Calculated properties

compound; case; functional; remark; result
rutile (TiO2); fluorine incorporated on the oxygen sublattice complexed with fluorine incorporated on the oxygen sublattice (F_O–F_O), charge 0, spin 1, about C2 symmetry, nucleus: Ti with 6 O at 2.00 to 2.03 Å, with the most spin, mean of 2 alike; r²SCAN on HSE06 geometries; "hardly checked against measurements for such a metal; much of the isotropic part may be the PAW potential's error; the orbital term is left out, and may be large; in a test radical the isotropic part was over 25% off the all-electron value"; isotropic HFCC of titanium-47 4.32 MHz
antiferrodistortive TiSrO3; palladium incorporated on the titanium sublattice (Pd_Ti), charge -1, spin 1/2, about C1 symmetry, nucleus: Ti with 6 O at 1.80 to 2.06 Å, 3.91 Å from the atom with the most spin; HSE06; "hardly checked against measurements for such a metal; some of the distortion may be the host's own"; "isotropic HFCC of titanium-47 -9.79 MHz; axial component of the ⁴⁷Ti hyperfine tensor, (A∥ − a_iso)/2 -1.53 MHz"